DFT results

tetragonal Al2LaPt5 (space group #139)
functional: DFT (PBEsol)
remark: without LO-TO splitting
maximum zone-center phonon frequency (no LO-TO splitting): 345 1/cm